- the aqueous cleavage of the Si-N bond of Si(NH2)3-NHSi(CH3)3 (a cluster model of SiCN) by water (helped by H3PO4), 3 further explicit waters, etchant at 1 mol/L, associative path: r2SCAN-D4/SMD//B3LYP-D4 (remark: this method missed its lab check) Gibbs free energy change from the separated reactants to the product complex at 25 °C -134.2 kJ/mol
- amorphous InGaZnO4 with 6.9×10¹⁴ OH/cm², reaction O-H* + Hf(NMe2)4 → O-Hf(NMe2)3* + HNMe2 (first ligand exchange), cell cross-section 1.16 nm² parallel to the surface: r2SCAN+rVV10 (remark: this method missed its lab check on barriers; a barrierless path may exist; a higher saddle may lie on the way; a lower path may exist; one patch of a glass that a learned potential made) apparent barrier referenced to separated reactants -1.41 eV, reverse activation energy from the adsorbed products 1.16 eV, energetic span of the reaction path, desorption included (largest rise from any state to a later one) 1.00 eV
- cubic Sc2O3 (Ia-3), interstitial Na: r2SCAN meta-GGA minimum Na–O interatomic distance in charge state 0 2.18 Å
- beta-Si3N4, vacancy–Al complex (VN–AlSi), q = -1, S = 1/2, 3-fold coordinated N site with a mean Si–N distance of 1.73 Å, approximate Cs symmetry: HSE06 hybrid DFT summed spin population Σρ(Al) 0.09 electrons, summed spin population Σρ(N) 0.29 electrons, summed spin population Σρ(Si) 0.62 electrons
- an O vacancy in amorphous In-Ga-Zn oxide (In:Ga:Zn = 1:3:6), 154-atom sample no. 4, Fermi level at the conduction band minimum, against ½O2: r2SCAN meta-GGA (remark: a learned potential made the glass; not checked against measurements; corrected for the glass's own relaxation) ΔE_f of the most stable configuration among the sites, q = +2 2.49 eV
- gaseous Mo(CO)4(N2)⁺, cation of: tetracarbonyl(dinitrogen)molybdenum: ωB97M-V//ωB97X-D3(BJ) ground state multiplicity M 2
- reaction in which H2O2 in water oxidizes the silicon–germanium bond of the SiGe model cluster SiH2F-GeH3, 3 additional explicit water molecules, 1 M etchant, stepwise oxidation: LC-ωPBE-D3(BJ)/SMD//B3LYP-D4 (remark: this method missed its lab check; ωB97M-V's barriers for Ge and SiGe are far above those from measured etch rates) ΔG‡ at 25 °C (maximum rise in G from the reactants or any prior minimum) 102.7 kJ/mol, log10 k (Eyring, per bond, k in s⁻¹, 25 °C, 1 M etchant) -5.2
- the gas-phase dissociation HfO(OH) → Hf(OH) + O: CCSD(T)//ωB97X-D3(BJ) (remark: not checked against measurements) bond dissociation energy (BDE) at 0 K 7.29 eV
- the reaction Rh(acac)3* → Rh(acac)2* + acac* on Rh(111) precovered with 2.5 CH3 per nm², 1.57 nm² cell, acac: acetylacetonate: harmonic transition-state theory on rev-vdW-DF2 (remark: this method missed its lab check on clean surfaces' barriers; the layer rearranges into a higher form than its reference, and a lower one may exist; the search may have missed a lower arrangement of the layer; DFT didn't follow the whole path; the saddle is mainly another motion than the bond's breaking; may be too fast, as any rise to the separated fragments isn't counted) log10(k_f/s⁻¹) at 200 °C 3.5, log10(k_f/s⁻¹) at 300 °C 5.3, log10(k_f/s⁻¹) at 400 °C 6.6
- bare rutile SnO2(110), reaction Sn(CH3COO)3* + CH3COOH(g) → Sn(CH3COO)4* + H* (on O) at a top Sn atom (originally bonded to 5 O), 1.29 nm² cell: rev-vdW-DF2//r2SCAN+rVV10 (remark: not checked against measurements; a state may be metastable; crowded by its periodic images; sensitive to the slab's thickness) ΔE of ligand uptake -0.27 eV
- bare Ru(0001) slab, reaction Ru(tmm)(CO)3 → Ru(tmm)(CO)2* + CO* (Ru(tmm)(CO)3 = tricarbonyl(trimethylenemethane)ruthenium) at a full inhibitor layer of benzenethiol (bound by PhSH → C6H5* + S* + ½ H2; 1.9 per nm²), less one molecule per cell,, 1.57 nm² periodic slab, gas held at 10 Pa: transition-state theory on rev-vdW-DF2//r2SCAN+rVV10 (remark: not checked against measurements; from a constrained structure, not a true saddle; with estimated vibrations) Arrhenius activation energy of the reaction from the adsorbed state at 250 °C 0.29 eV, log10 k_fwd (k_fwd in s⁻¹, adsorbed reactant) at 250 °C 10.3, log10(k_rev/s⁻¹) at 250 °C 8.9, log10 of the gross forward rate per site in s⁻¹ at 250 °C, not corrected for the reverse reaction 4.2
- the aqueous cleavage of the Si-Si bond of SiH2(OH)-SiH2PH2 (a cluster model of phosphorus-doped silicon) by water, 3 further explicit waters, in pure water, direct path with no adduct: LC-ωPBE-D3(BJ)/SMD//B3LYP-D4 (remark: this method missed its lab check) ΔG‡ at 25 °C (maximum rise in G from the reactants or any prior minimum) 118.5 kJ/mol, log₁₀(k_TST/s⁻¹) per bond (pure H₂O, 25 °C) -8.0
- silanol-terminated SiO2 (α-cristobalite, (101) face) with 4.9 single ≡Si–OH sites per nm², I atom (in H2HfI2N; bonded to Hf; one of 2 alike) of the adsorbed product of the step O-HfI3* + NH3 → O-HfI2(NH2)* + HI (earlier: HfI4 binds at O-H and loses I as HI), coverage = 0.61/nm2: r2SCAN ΔSCF on r2SCAN+rVV10 geometries (remark: not checked against measurements; the product may have lower forms) I 3d5/2 binding energy shift relative to I bonded to Hf in gas-phase HfI4 -1.01 eV, I 3d5/2 initial-state shift vs. Hf-bound I in HfI4(g) -0.67 eV, final-state term of ΔBE(I 3d5/2) vs. gas-phase HfI4 (reference I bonded to Hf) -0.34 eV
- the gas-phase reaction AlMe3(SMe2) → AlMe3 + Me2S: a collision-limit estimate on r2SCAN-D4//PBE0-D3(BJ) (remark: not checked against measurements) upper bound on log10(k∞/s⁻¹) at 200 °C 9.6, upper bound on log10(k∞/s⁻¹) at 300 °C 10.9, upper bound on log10(k∞/s⁻¹) at 400 °C 11.9
- gaseous GeCl(NH2)3⁻, doublet, anion of: triaminochlorogermane: ωB97X-D3(BJ) net atomic charge of germanium in the Hirshfeld scheme 0.25 e, net atomic charge of chlorine in the Hirshfeld scheme -0.52 e, minimum q_Hirshfeld among the NH₂ ligands -0.25 e, maximum Hirshfeld charge among the amido ligands -0.24 e, Hirshfeld spin population ρ_spin(Ge) 0.56, Hirshfeld spin population ρ_spin(Cl) 0.17
- amorphous indium zinc oxide with an atomic In:Zn ratio of 5:1, O atom (bonded to 4 In at 2.12 to 2.22 Å), quenched sample no. 1, free of defects: LAK on r2SCAN geometries (remark: such values missed their lab check; a learned potential made the glass) nuclear quadrupole coupling constant C_Q of ¹⁷O 0.73 MHz
- Al(N(CH3)2)I2 surface species on γ-TiAl(110) cut so that Al forms the outermost layer: rev-vdW-DF2 (remark: some starts fell apart, so it may be short-lived) largest Al-I bond length inside the adsorbate 2.79 Å
- Ga2O3 in the amorphous state, H atom (neighbours Ga at 1.69 Å (which has 4 O), Ga at 1.72 Å (3 O); nearest O at 2.54 and 2.59 Å) at an O vacancy holding one H (charge 0; as H on metal; the missing O was bonded to 3 Ga; nearest metals Ga at 1.6 Å, Ga at 2.0 Å, Ga at 2.1 Å, Ga at 3.3 Å and Ga at 3.4 Å): HSE06 on r2SCAN geometries (remark: not checked against measurements; a learned potential made the glass; this form is never the stable one in HSE06) ¹H isotropic hyperfine coupling constant 101 MHz, smallest-magnitude principal value of the ¹H hyperfine tensor 88.0 MHz, principal ¹H hyperfine coupling constant of intermediate magnitude 92.0 MHz, principal hyperfine parameter A_ii of ¹H (largest in magnitude) 125 MHz
- rock-salt SnP, crystal structure from r2SCAN: r2SCAN + SOC + Boltzmann transport with a constant mean free path (remark: the same calculation in r2SCAN missed its lab check) Hall carrier density at 295 K from the absolute value of the average Hall coefficient 2.64 ×10²² cm⁻³, μ_H(295 K) per nm of mean free path 2.58 cm²/Vs
- polar Pca2₁ HfO2 containing Fe on 18.8% of cation sites together with compensating O-site vacancies on 4.69% of O sites, zero external stress, one special quasi-random Hf26Fe6O61 cell, domain-wall-free switching with interchange of the spacer and polar layers: DFT (PBEsol) (remark: not checked against measurements; an electronic state is unsure) polarisation switching barrier 23.4 meV per formula unit, E_reversed − E_initial (dopants fixed in place) 12.1 meV per formula unit, spontaneous polarisation along c, taken as half the switched charge 40.5 μC/cm2
- HfSi (210) (Pnma), outer planes as cut: Hf2/Si2/Si2/Hf2 at depths of 0.0/0.2/1.9/2.0 Å, axes: 6.9 × 3.8 × 5.2 Å: RPBE//rev-vdW-DF2 (remark: not checked against measurements) surface formation energy 2.29 J m⁻²
- MoO2(NH2)Br* decomposition to MoO2(NH)Br* + H* over Mo/N-terminated β-Mo2N(001): r2SCAN+rVV10//rev-vdW-DF2 (remark: the same calculation in rev-vdW-DF2 missed its lab check) transition-state energy relative to the adsorbed reactant 1.62 eV
- bare Mo(110) slab, MoCl5 adsorbed on a full inhibitor layer of trimethylamine (bound by NMe3 → C3H8N* + ½ H2; 3.3 per nm²), less one molecule per cell,, cell footprint 1.54 nm²: transition-state theory on r2SCAN+rVV10 (remark: not checked against measurements; with estimated vibrations) Arrhenius desorption activation energy of the intact molecule at 400 °C 5.71 eV, log10 of the attempt frequency for molecular desorption in s⁻¹ at 400 °C 18.1, log10 of the rate constant for non-dissociative desorption in s⁻¹ at 250 °C -37.0, log10 of the rate constant for non-dissociative desorption in s⁻¹ at 400 °C -24.7, log10 of the rate constant for non-dissociative desorption in s⁻¹ at 550 °C -16.9
- tetragonal (P42/nmc) ZrO2 with Si on 6.25% of the cation sites, clamped to the polar phase's (001) plane at -2% biaxial strain, in its own lowest orientation, one quasi-random Zr30Si2O64 cell: DFT (PBEsol) (remark: not checked against measurements) smallest of the three pseudocubic lattice parameters 4.938 Å, intermediate pseudocubic lattice constant 5.095 Å, longest cell edge in the pseudocubic setting 5.184 Å
- reaction CoCp(CO)2(g) + 2 SiH3N(CH3)2(g) → CoSi2(s) + 2 CH3NCH2(g) + 5/2 C2H2(g) + 2 CO(g) + 4 H2(g): r2SCAN+rVV10//rev-vdW-DF2 (remark: this method missed its lab check, putting depositions too far uphill) reaction energy (electronic) 8.84 eV, reaction free energy at 200 °C with each gas at 1 bar 3.16 eV, reaction free energy at 300 °C with each gas at 1 bar 2.14 eV, reaction free energy at 400 °C with each gas at 1 bar 1.11 eV
- SiCl3CH2CHCH2/RhSi(011) (MnP-type, Si-terminated, axes b < a < c): optB88-vdW//rev-vdW-DF2 (remark: the same calculation in rev-vdW-DF2 missed its lab check on binding energies) Gibbs free energy change on adsorption (harmonic) at 200 °C and 10 Pa 0.27 eV, Gibbs free energy change on adsorption (harmonic) at 300 °C and 10 Pa 0.58 eV, Gibbs free energy change on adsorption (harmonic) at 400 °C and 10 Pa 0.89 eV
- La-doped wurtzite Al0.83Sc0.17N with La on 2.08% of cation sites, zero stress, one Al39Sc8LaN48 SQS supercell, coherent switching path through the planar layered-hexagonal structure: r2SCAN+rVV10 (remark: this method missed its lab check; real films switch at far lower fields) intrinsic coercive field for forward switching, from the steepest slope of the energy path 22.0 MV/cm, backward-switching intrinsic E_c, from the steepest gradient of the energy–polarization path 22.3 MV/cm
- adsorbed I2 on Si-terminated NbSi2(10-12): detailed balance with unit sticking on optB88-vdW//rev-vdW-DF2 (remark: the same calculation in rev-vdW-DF2 missed its lab check on binding energies; some starts fell apart, so it may be short-lived) base-10 logarithm of the desorption rate constant in s⁻¹ at 200 °C 7.7, base-10 logarithm of the desorption rate constant in s⁻¹ at 300 °C 9.0, base-10 logarithm of the desorption rate constant in s⁻¹ at 400 °C 9.9
- ZrO2 with the monoclinic P21/c structure, Cd acceptors on 9.38% of the cation sublattice, O-site vacancies (4.69%) providing charge compensation, stress-free, Zr29Cd3O61 SQS supercell, one configuration: HSE06 on r2SCAN+rVV10 geometries (remark: not checked against measurements; the polar phase is strongly distorted) offset of the highest occupied level from that of the polar Pca2_1 phase, aligned at the anions -0.08 eV, conduction-band offset relative to the polar Pca21 phase (anion-aligned) -0.32 eV
- Nb5Si3 (I4/mcm): rev-vdW-DF2 nearest-neighbour Nb-Nb distance 2.858 Å, shortest Nb-Si interatomic distance 2.585 Å, nearest-neighbour Si-Si distance 2.412 Å
- (0001)-oriented AlN whose top aluminum layer is 75% OH-capped and 25% H2O-capped, etch step *Al + *OH + HF(g) + NH3(g) → *Al-F + H2O(g) + NH3(g) (HF turning OH into H2O, with NH3 as the proton's relay), computational cell spanning 1.00 nm² in the surface plane: r2SCAN+rVV10 (remark: not checked against measurements; a barrierless path may exist; a higher saddle may lie on the way; other bonds change too; the polar slab has an unscreened field; the saddle covers only a later part of the step; the surface is metastable, as it has a lower form) E_a from the start of the path 0.75 eV, ΔE‡ measured from the separated reactants -1.04 eV
- 3C-SiC (F-43m), O on C's site, charge +2, no free-carrier scattering, 1e20 defects/cm³: HSE06 (partly with r2SCAN force constants) + T-matrix and Boltzmann transport (remark: the same calculation in r2SCAN missed its lab check on dopants that give free carriers) average phonon-defect relaxation rate 1/τ at 2 THz, mass mismatch only 0.0013 ns⁻¹, average phonon-defect relaxation rate 1/τ at 3 THz, mass mismatch only 0.0070 ns⁻¹, average phonon-defect relaxation rate 1/τ at 4 THz, mass mismatch only 0.024 ns⁻¹, average phonon-defect relaxation rate 1/τ at 6 THz, mass mismatch only 0.15 ns⁻¹, average phonon-defect relaxation rate 1/τ at 8 THz, mass mismatch only 0.69 ns⁻¹, average phonon-defect relaxation rate 1/τ at 12 THz, mass mismatch only 0.90 ns⁻¹